Calculated properties

In₂O₃ (cubic, Ia-3) with 6.25% Bi occupancy of the In sublattice (1.9×10²¹ cm⁻³), periodic array of neutral dopants, site beside 6 O, at the undoped r2SCAN lattice, site symmetry -3 by r²SCAN (remark: not checked against measurements; another form is close in energy, and other methods may prefer it) → mean radius R_1 of the first coordination shell of Bi 2.324 Å, displacement Δr of Bi relative to the host lattice site 0.00 Å, average distance from the original host atom to its nearest neighbors before substitution 2.183 Å, mean linear strain ε_lin if the fixed-cell constraint were released 0.599 %, doping-induced linear strain coefficient β (ε = βN) 3.14 Å3, calculated strain-only band gap change ΔE_g on doping -0.102 eV